According to DFT (PBEsol), orthorhombic PbBiO2Cl (110) [Cmcm] (10.2 Å thick film) has a CBM depth below vacuum of 3.2 eV.
According to HISS, In substituting for Mo in MoP2 [Cmc21] (8.33% In) has a DOS within ~0.4 eV of E_F of 0.128 states/eV per atom.
At the BEEF-vdW level, tetragonal MnFe2Al [I4/mmm] shows a largest atomic spin magnetic moment of 2.183 μ_B.
At the HSE06 hybrid DFT level, La4BiP2Te [P2/m] shows a DOS within ~0.4 eV of E_F of 0.281 states/eV per atom.
According to DFT (PBEsol), monoclinic Ba3Al2GeSi [C2/c] has a cell volume per atom of 31 Å³/atom.
At the r2SCAN meta-GGA level, the (010) surface of Sc2GaAlN4 [C2/m] (7.7 Å film) shows an ionisation energy of 4.0 eV.
At the MACE-MPA-0+D3(BJ) (machine-learned potential) level, iodine substituting for sulfur in tetragonal GeS2 [P4_2/nmc] (1 out of 16) shows a substitution energy E_sub of 0.6 eV.
According to MVS, a freestanding sheet of orthorhombic WMoSeTe3 [Pmn2_1] (2 layers thick) (remark: doubtful) has a harmonic average of the effective mass of holes over crystal directions of 0.562 mₑ.
At the DFT (PBEsol) level, a neutral N vacancy (site 4 of 8) in InAl3N4 [Pm] (32-atom cell) (remark: doubtful) shows a net spin magnetic moment per cell of 0.406 μ_B and a largest atomic spin magnetic moment of 0.018 μ_B.
At the WC level, the (100) surface of Ti5Zn2Al [I4/mmm] (9.9 Å film) (remark: doubtful: it includes the strain energy of another functional's geometry) shows a surface energy γ of 2.1 J/m².
At the HSE06 hybrid DFT level, B2 YAl (110) (12.6 Å thick film) (remark: doubtful: it includes the strain energy of another functional's geometry) shows a surface energy γ of 1.2 J/m².
According to HSE03, iron substituting for gallium (next to 4 N) in rhombohedral Ga5AlN4P2 [R3] (1 out of 10) has a calculated largest energy gap near the Fermi level of 1.292 eV, a calculated E_gap (HOMO-LUMO) of 1.292 eV, a net spin magnetic moment per cell of 5 μ_B and a largest atomic spin magnetic moment of 4.035 μ_B.